Computed values

We ran r²SCAN+rVV10 on K4Au(N3)2Cl [P-3m1] and found that its V/N is 24 Å^3/atom. When Mg1 Si2 Sr2 Zn1 [Pmc2_1] is calculated with hybrid DFT (HSE06), the calculated bandgap is 0.0 eV. We ran DFT (r2SCAN) on Cu1 Sb1 Sr1 [P6_3/mmc] and found that its V/N is 26 Å^3/atom. When B1 Li3 N2 [C2/c] is calculated with DFT (r2SCAN), the heat of formation is -0.9 eV atom⁻¹. In the lab, B1 Li3 N2 (phase not stated) shows a formation enthalpy of -534.5 kJ/mol (298 K, oxide melt solution calorimetry). We ran DFT-PBE on Gd2 O10 Rb2 Ti3 [I4/mmm] and found that its heat of formation is -2.9 eV atom⁻¹. We ran r²SCAN+U+rVV10 on F4 V1 [Fdd2] and found that its mass per unit volume is 3.52 g/cm³ and its energy relative to competing phases is 13 meV per atom. Measurements on F4 V1 (P21/m) find a density of 3.15 g/cm³. When Cl3 In1 Ni1 [P6_3/mmc] is calculated with r²SCAN+U+rVV10, the V/N is 23 Å^3/atom. We ran DFT-PBEsol on MgRhIrH6 [I4mm] and found that its V/N is 9 Å^3/atom. We ran r²SCAN+D4 on C1 I2 Y2 [R-3m] and found that its heat of formation is -1.2 eV atom⁻¹. When Gd2 In1 Li2 Sn1 [P-6m2] is calculated with DFT (r2SCAN), the maximum local magnetic moment is 7.28 Bohr magnetons, the saturation magnetisation μ_0M_s is 1.22 T, the unsigned degree of spin polarisation at E_F is 36 % and the energy advantage of parallel spin alignment over the best alternative arrangement is 40 meV per magnetic atom. When BaCdSb [C2/m] is calculated with DFT (r2SCAN), the mass per unit volume is 5.70 g/cm³, the energy relative to competing phases is 23 meV per atom and the E_coh is 2.77 eV atom⁻¹. We ran DFT (r2SCAN) on Co4 Fe13 Ti3 [I4/mcm] and found that its heat of formation is 0.2 eV atom⁻¹. When Au1 Ga1 O3 Zn1 [R3m] is calculated with DFT (r2SCAN), the heat of formation is -1.4 eV atom⁻¹. We ran r²SCAN+U+V on Co1 F3 [C2/c] (element: Co) and found that its average linear-response Hubbard U (r2SCAN) is 5.69 eV and its average metal–ligand intersite Hubbard V from linear response (r2SCAN) is 1.26 eV. When Ni1 Pt1 S2 [P4_2/m] is calculated with DFT (r2SCAN), the total magnetic moment per atom is 0.0 μB per atom. We ran r²SCAN+rVV10 on As2 Ga1 In1 Sr1 [P-3m1] and found that its V/N is 26 Å^3/atom. When γ-CuI [F-43m] is calculated with DFT (r2SCAN), the electronic contribution to the dielectric constant from r2SCAN is 5.78. Measurements on it find an electronic permittivity of 5.5 (zincblende). We ran RPBE on Gd1 Pd2 Sn1 [Fm-3m] (compare: structure) and found that its volume V from the Hammer–Hansen–Nørskov functional (RPBE) is 20.64 Å^3/atom, its formation energy computed using the RPBE functional is -0.801 eV atom⁻¹ and its maximum atomic moment m_max at the RPBE level is 6.97 Bohr magnetons. We ran r²SCAN+rVV10 on Tl4(CO3)Cl2 [Pmm2] and found that its total magnetic moment per atom is 0.0 μB per atom. We ran DD-r²SCANH with spin-orbit coupling on CaGeF6 [R-3] and found that its smallest vertical gap relative to the band gap E_g, both from DD-r2SCANH is 0.03 eV. We ran r²SCAN+U+rVV10 on Cs1 I4 Mn1 Na1 [I222] and found that its heat of formation is -1.3 eV atom⁻¹. When Be3 Rh4 Si1 [Im-3m] is calculated with DFT (r2SCAN), the mass per unit volume is 8.77 g/cm³, the energy relative to competing phases is 15 meV per atom, the E_coh is 5.54 eV atom⁻¹ and the total density of states (TDOS) at E_F is 0.21 per eV per atom. When Br1 Tl1 [P4_2/nmc] is calculated with r²SCAN+rVV10, the mass per unit volume is 6.95 g/cm³, the energy relative to competing phases is 32 meV per atom and the E_coh is 2.84 eV atom⁻¹. Experimentally, Br1 Tl1 (CsCl type, Pm-3m) has a cohesive energy of 111.5 kcal/mol, or 2.418 eV per atom. Experimentally, Br1 Tl1 (Pm-3m) has a density of 7.54 g/cm³. We ran DFT-PBE on B1 C5 [P3m1] and found that its shear modulus of elasticity is 347 GPa and its Young's modulus E is 796 GPa. When jacutingaite-type HgPd2Se3 is calculated with r²SCAN+rVV10, the K_0 is 67 GPa. We ran r²SCAN+rVV10 on RbCoCl3 [P63/mmc] and found that its total magnetic moment per atom is 0.0 μB per atom. We ran DFT (r2SCAN) on Fe1 Ga1 Ge2 Mn1 [P3m1] and found that its V/N is 15 Å^3/atom. When MgZr2N [Cmcm] is calculated with r²SCAN+rVV10, the total magnetic moment per atom is 0.0 μB per atom. When Co3 Fe5 Sc4 [P2] is calculated with DFT-PBE, the maximum local magnetic moment is 2.14 Bohr magnetons, the saturation magnetisation μ_0M_s is 0.82 T, the unsigned degree of spin polarisation at E_F is 28 % and the energy advantage of parallel spin alignment over the best alternative arrangement is 115 meV per magnetic atom. We ran DFT (r2SCAN) on Cu3 Fr2 O4 [R-3m] and found that its heat of formation is -1.0 eV atom⁻¹. We ran DFT (r2SCAN) on Bi1 Sb1 Sr1 [P2_1/m] and found that its total magnetic moment per atom is 0.0 μB per atom. We ran hybrid DFT (HSE06) on Sr3Tb2Si3O12 [Ia-3d] and found that its heat of formation is -3.2 eV atom⁻¹.